Simulation summary

When the Mo adatom on C-precovered Mo(110) (8.9 C/nm²) (periodic surface cell of 1.12 square nanometres) is calculated with rev-vdW-DF2 (remark: the surface itself rearranges; the layer rearranges into a lower form than its reference; may include a further rebuilding of the surface), the minimum Mo-Mo bond length between adsorbate and surface is 2.47 Å.